Computed values

With PBEsol at r2SCAN's lattice, we obtain for a carbon–phosphorus defect pair (C$_{P}$–P$_{In}$) in InP (indium phosphide) (q = +1, C3v) (remark: further local modes may be missing) a length of the C–P bond at the defect center in a supercell of 64 lattice sites with single-k-point sampling of 1.799 Å.